| Crystal | System | Functional | Remark | Result |
|---|---|---|---|---|
| amorphous indium gallium zinc oxide with an atomic ratio of In:Ga:Zn = 1:1:2 | O atom (bonded to 2 In and 2 Zn at 1.95 to 2.21 Å), defect-free, quenched sample 6 | HSE06 on r2SCAN geometries | such values missed their lab check; a learned potential made the glass | ¹⁷O QCC (C_Q) 2.27 MHz |
| amorphous indium gallium zinc oxide with an atomic ratio of In:Ga:Zn = 2:1:1 | O atom (bonded to 2 Ga and 2 Zn; 2.91 Å from the defect) at an O vacancy holding one H (charge +1; as H on metal; the missing O was bonded to 2 In and 2 Zn; nearest metals Zn at 1.8 Å, Zn at 2.0 Å, In at 2.3 Å, In at 2.6 Å and Ga at 3.4 Å) | HSE06 on r2SCAN geometries | such values missed their lab check; a learned potential made the glass | ¹⁷O QCC (C_Q) 1.80 MHz |
| amorphous In-Ga oxide (In:Ga = 1:1) | O atom (bonded to 1 In and 3 Ga; 3.17 Å from the defect) at an O vacancy (charge 0; the missing O was bonded to 3 In and 1 Ga; nearest metals Ga at 1.7 Å, In at 2.0 Å, In at 2.5 Å, In at 2.7 Å and In at 3.2 Å) | DFT (r2SCAN) | such values missed their lab check; a learned potential made the glass; it may ionize in a larger cell | ¹⁷O QCC (C_Q) -2.67 MHz; asymmetry parameter η of the electric field gradient tensor 0.83 |
| a-InGaZnO4 (cooling rate 3 K/ps) | O atom (bonded to 2 In, 1 Ga and 1 Zn at 1.89 to 2.43 Å), defect-free, quenched sample 5 | HSE06 on r2SCAN geometries | such values missed their lab check; a learned potential made the glass | ¹⁷O QCC (C_Q) 3.23 MHz |
| amorphous indium zinc oxide with an atomic In:Zn ratio of 1:5 | O atom (bonded to 3 Zn; 3.47 Å from the defect) at an O vacancy (charge 0; the missing O was bonded to 1 In and 3 Zn; nearest metals Zn at 1.7 Å, Zn at 1.8 Å, Zn at 2.1 Å, In at 2.2 Å and Zn at 2.9 Å) | HSE06 on r2SCAN geometries | such values missed their lab check; a learned potential made the glass; it may ionize in a larger cell | ¹⁷O QCC (C_Q) 4.30 MHz |
| amorphous In-Ga-Zn oxide (In:Ga:Zn = 10:1:1) | O atom (bonded to 4 In; to 3 In without the defect; 3.89 Å from the defect) at an O vacancy holding two H (charge 0; as two H on metals; the missing O was bonded to 3 In and 1 Zn; nearest metals In at 2.1 Å, In at 2.2 Å, Zn at 2.3 Å, In at 3.1 Å and In at 3.2 Å) | HSE06 on r2SCAN geometries | such values missed their lab check; a learned potential made the glass | ¹⁷O QCC (C_Q) 3.95 MHz |
| amorphous indium gallium zinc oxide with an atomic ratio of In:Ga:Zn = 1:3:6 | O atom (bonded to 3 Ga; 2.35 Å from the defect) at interstitial H (charge -1; as H on metal; nearest metals Ga at 1.7 Å, Zn at 1.8 Å, Ga at 2.2 Å, Ga at 2.6 Å and In at 3.5 Å) | DFT (r2SCAN) | such values missed their lab check; a learned potential made the glass; usually not the lowest form at this charge | ¹⁷O QCC (C_Q) 4.66 MHz; asymmetry parameter η of the electric field gradient tensor 0.54 |
| amorphous gallium zinc oxide with an atomic Ga:Zn ratio of 5:1 | O atom (bonded to 2 Ga and 1 Zn; 2.77 Å from the defect) at an O vacancy (charge 0; the missing O was bonded to 3 Ga; nearest metals Ga at 1.5 Å, Ga at 1.9 Å, Ga at 2.5 Å, Ga at 3.1 Å and Ga at 3.5 Å) | LAK on r2SCAN geometries | such values missed their lab check; a learned potential made the glass | ¹⁷O QCC (C_Q) -4.46 MHz |
| amorphous indium gallium oxide with an atomic In:Ga ratio of 1:5 | O atom (bonded to 3 Ga at 1.81 to 1.98 Å) (the higher in coupling of 2 such), defect-free, quenched sample 2 | DFT (r2SCAN) | such values missed their lab check; a learned potential made the glass | ¹⁷O QCC (C_Q) 3.64 MHz; asymmetry parameter η of the electric field gradient tensor 0.70 |
| amorphous indium gallium zinc oxide with an atomic ratio of In:Ga:Zn = 2:3:1 | O atom (bonded to 2 In and 1 Ga; 3.68 Å from the defect) at an O vacancy (charge +2; the missing O was bonded to 1 In and 2 Ga; nearest metals In at 2.1 Å, Ga at 2.3 Å, Ga at 2.5 Å, Ga at 2.6 Å and Ga at 3.5 Å) | LAK on r2SCAN geometries | such values missed their lab check; a learned potential made the glass | ¹⁷O QCC (C_Q) 4.52 MHz |
| amorphous indium gallium zinc oxide with an atomic ratio of In:Ga:Zn = 3:1:2 | O atom (bonded to 2 In and 1 Zn at 1.89 to 2.12 Å), defect-free, quenched sample 2 | r2SCAN with semicore states | such values missed their lab check; a learned potential made the glass | ¹⁷O QCC (C_Q) 4.00 MHz |
| amorphous indium gallium zinc oxide with an atomic ratio of In:Ga:Zn = 2:1:3 | O atom (bonded to 1 Ga and 3 Zn at 1.86 to 2.14 Å), defect-free, quenched sample 1 | HSE06 on r2SCAN geometries | such values missed their lab check; a learned potential made the glass | ¹⁷O QCC (C_Q) -3.48 MHz |
| amorphous indium zinc oxide with an atomic In:Zn ratio of 1:1 | O atom (bonded to 3 In and 1 Zn; 1.60 Å from the defect) at interstitial H (charge -1; as a hydroxyl; nearest metals Zn at 2.4 Å, Zn at 2.5 Å, In at 2.5 Å, In at 2.6 Å and In at 2.7 Å) | HSE06 on r2SCAN geometries | such values missed their lab check; a learned potential made the glass; it may ionize in a larger cell; metals trap two of the electrons, and in HSE06 such forms are almost never as stable as charge +1; includes a lasting rearrangement of the glass | ¹⁷O QCC (C_Q) 1.57 MHz |
| amorphous indium gallium zinc oxide with an atomic ratio of In:Ga:Zn = 3:1:1 | O atom (bonded to 2 In and 1 Ga at 1.84 to 2.14 Å), defect-free, quenched sample 1 | LAK on r2SCAN geometries | such values missed their lab check; a learned potential made the glass | ¹⁷O QCC (C_Q) 4.43 MHz |
| amorphous gallium zinc oxide with an atomic Ga:Zn ratio of 1:2 | O atom (bonded to 1 Ga and 3 Zn at 1.89 to 2.02 Å), defect-free, quenched sample 1 | DFT (r2SCAN) | such values missed their lab check; a learned potential made the glass | ¹⁷O QCC (C_Q) 2.95 MHz; asymmetry parameter η of the electric field gradient tensor 0.25 |
| amorphous In-Ga-Zn oxide (In:Ga:Zn = 1:2:1) | O atom (bonded to 1 In, 2 Ga and 1 Zn at 1.89 to 2.26 Å), defect-free, quenched sample 4 | r2SCAN with semicore states | such values missed their lab check; a learned potential made the glass | ¹⁷O QCC (C_Q) 3.93 MHz |
| amorphous indium gallium zinc oxide with an atomic ratio of In:Ga:Zn = 1:4:1 | O atom (bonded to 4 Ga; 3.12 Å from the defect) at interstitial H (charge +1; as a hydroxyl; nearest metals Ga at 2.4 Å, Ga at 2.5 Å, Ga at 2.6 Å, Ga at 2.6 Å and In at 2.7 Å) | HSE06 on r2SCAN geometries | such values missed their lab check; a learned potential made the glass | ¹⁷O QCC (C_Q) -2.34 MHz |
| amorphous indium gallium zinc oxide with an atomic ratio of In:Ga:Zn = 2:2:1 | O atom (bonded to 2 In, 1 Ga and 1 Zn at 1.87 to 2.61 Å), defect-free, quenched sample 8 | LAK on r2SCAN geometries | such values missed their lab check; a learned potential made the glass | ¹⁷O QCC (C_Q) -2.63 MHz |
| amorphous indium gallium zinc oxide with an atomic ratio of In:Ga:Zn = 4:2:3 | O atom (bonded to 3 In and 1 Zn; 2.86 Å from the defect) at interstitial H (charge -1; as a hydroxyl; nearest metals Zn at 2.4 Å, Zn at 2.6 Å, Ga at 2.7 Å, In at 2.8 Å and In at 2.8 Å) | DFT (r2SCAN) | such values missed their lab check; a learned potential made the glass; metals trap two of the electrons, and in HSE06 such forms are almost never as stable as charge +1 | ¹⁷O QCC (C_Q) 2.43 MHz; asymmetry parameter η of the electric field gradient tensor 0.73 |
| amorphous In-Ga-Zn oxide (In:Ga:Zn = 1:1:4) | O atom (bonded to 2 In and 1 Ga; 3.36 Å from the defect) at an O vacancy holding one H (charge -1; as H on metal; the missing O was bonded to 4 Zn; nearest metals Zn at 1.5 Å, Zn at 1.7 Å, In at 2.1 Å, Zn at 2.7 Å and Zn at 3.3 Å) | LAK on r2SCAN geometries | such values missed their lab check; a learned potential made the glass; it may ionize in a larger cell; metals trap two of the electrons, and in HSE06 such forms are almost never as stable as charge +1 | ¹⁷O QCC (C_Q) 4.42 MHz |
| amorphous indium gallium zinc oxide with an atomic ratio of In:Ga:Zn = 1:3:2 | O atom (bonded to 1 In and 2 Ga; 3.15 Å from the defect) at an O vacancy holding one H (charge -1; as H on metal; the missing O was bonded to 2 In, 1 Ga and 1 Zn; nearest metals Ga at 1.8 Å, In at 1.9 Å, Zn at 2.6 Å, In at 3.0 Å and Ga at 3.6 Å) | HSE06 on r2SCAN geometries | such values missed their lab check; a learned potential made the glass; it may ionize in a larger cell; metals trap two of the electrons, and in HSE06 such forms are almost never as stable as charge +1 | ¹⁷O QCC (C_Q) 4.01 MHz |
| amorphous gallium zinc oxide with an atomic Ga:Zn ratio of 2:1 | O atom (bonded to 3 Ga; 3.28 Å from the defect) at an O vacancy (charge +2; the missing O was bonded to 3 Ga; nearest metals Ga at 2.0 Å, Ga at 2.2 Å, Ga at 2.4 Å, Zn at 3.1 Å and Ga at 3.1 Å) | HSE06 on r2SCAN geometries | such values missed their lab check; a learned potential made the glass | ¹⁷O QCC (C_Q) 4.93 MHz |
| amorphous indium gallium zinc oxide with an atomic ratio of In:Ga:Zn = 4:1:1 | O atom (bonded to 1 In, 1 Ga and 2 Zn at 1.84 to 2.31 Å), defect-free, quenched sample 1 | LAK on r2SCAN geometries | such values missed their lab check; a learned potential made the glass | ¹⁷O QCC (C_Q) 3.42 MHz |
| amorphous In-Zn oxide (In:Zn = 2:1) | O atom (bonded to 3 In and 1 Zn; 2.97 Å from the defect) at an O vacancy (charge +2; the missing O was bonded to 3 In; nearest metals In at 2.2 Å, In at 2.4 Å, In at 2.6 Å, In at 3.2 Å and Zn at 3.3 Å) | HSE06 on r2SCAN geometries | such values missed their lab check; a learned potential made the glass | ¹⁷O QCC (C_Q) -2.42 MHz |
| amorphous indium gallium zinc oxide with an atomic ratio of In:Ga:Zn = 2:1:2 | O atom (bonded to 2 Ga and 1 Zn at 1.82 to 1.99 Å), defect-free, quenched sample 1 | HSE06 on r2SCAN geometries | such values missed their lab check; a learned potential made the glass | ¹⁷O QCC (C_Q) 4.62 MHz |
| amorphous indium gallium zinc oxide with an atomic ratio of In:Ga:Zn = 3:2:1 | O atom (of a hydroxyl; neighbours Ga at 1.88 Å (which has 5 O), In at 2.42 Å (5 O); H at 0.972 Å; 0.97 Å from the defect) at interstitial H (charge -1; as a hydroxyl; nearest metals Ga at 2.4 Å, In at 2.8 Å, In at 2.9 Å, In at 3.1 Å and Ga at 3.1 Å) | LAK on r2SCAN geometries | such values missed their lab check; a learned potential made the glass; metals trap two of the electrons, and in HSE06 such forms are almost never as stable as charge +1; includes a lasting rearrangement of the glass | ¹⁷O QCC (C_Q) -6.58 MHz; asymmetry parameter η of the electric field gradient tensor 0.73 |